## (10-14) MgCl₂ surface, reaction Mg* + 2 Cl* + PMe3(g) → Mg vacancy + MgCl2(PMe3)(g) at a top Mg atom (originally bonded to 5 Cl), simulation cell with a 1.56 nm² cross-section parallel to the surface
HSE06-D3(BJ)//r²SCAN+rVV10 results
remark: not checked against measurements
overall reaction energy per atom removed: 2.25 eV

## monoclinic HfO₂, missing O atom neighboring Si incorporated on the Hf sublattice, charge 0, at a 3-fold site of O, C1 symmetry, atom: the defect's Si, with 3 O as neighbours
PBEsol at r²SCAN's lattice results
single-atom (Einstein) wavenumber (stiffest axis, with all other atoms held): 456 cm-1

## Σ5 (310)[001] symmetric tilt grain boundary in L12 Al3Sc
r²SCAN results
remark: not checked against measurements
grain boundary energy: 0.948 J/m²
excess volume per area: 0.36 Å

## perovskite CaTiO3 with 1 Ga for Ti and 1 interstitial H in 8 formula units, lowest arrangement found, stress-free, space group P1
r²SCAN+rVV10 results
remark: not checked against measurements
share of O in the valence band edge: 0.93
share of Ti in the conduction band edge: 0.96

## diamond cubic Si [Fd-3m, no. 227], O at an interstitial site neighboring an Al substitutional, charge 0, spin 1/2, about Cs symmetry, nucleus: Si with 3 Si at 2.32 to 2.35 Å and 1 Al at 2.39 Å, 4.17 Å from the atom with the most spin, mean of 2 alike
DD-PBE0 on HSE06 geometries results
remark: this charge is never the stable one; probably depends on the cell's size; sensitive to the k-mesh; the isotropic part lacks core polarization
isotropic ²⁹Si hyperfine coupling a: -4.25 MHz
axial ²⁹Si hyperfine coupling b (A∥ = a + 2b): -3.93 MHz

## a regular Hf-O bond near the interface of amorphous HfO2 on amorphous In3GaZn2O8, 1.7 Å into the amorphous HfO2 from interface 2, total charge 0, reaction: Hf-O + H2 → Hf-H + H-O
HSE06 results
remark: one path at one site in one model; not checked against measurements
forward barrier: 1.17 eV
reverse barrier: 0.60 eV
reaction energy (final less initial state): 0.57 eV

## isolated slab with 5 metal-atom layers built from bulk non-polar Pbcn ZrO₂ in the (111) orientation, orientation given for a 5.0 × 5.6 × 5.2 Å bulk cell, each surface carrying 4 adsorbed H₂O per 48 Å²
r²SCAN on r²SCAN+rVV10 geometries results
remark: the same calculation in r2SCAN+rVV10 missed its lab check; the Pbcn crystal isn't quite a minimum
surface energy (mean of both faces, relative to the crystal and free H2O at 0 K): -0.33 J/m²
energy change from the bare film (per H2O taken up, negative if favorable): -1.246 eV

## Cu(111) (clean surface), surface Cu atom (bonded to 9 Cu, and to N of the adsorbate; 0.1 Å above the adsorbate-free surface's top heavy atom; one of 2 alike) beside intact adsorbed NH2, adsorbed at a surface density of 1.14 × 10¹⁴ per cm²
r²SCAN on r²SCAN+rVV10 geometries results
Bader charge of Cu (ground state): 0.20 e
Bader charge of Cu (with the core hole, counting its charge): 0.69 e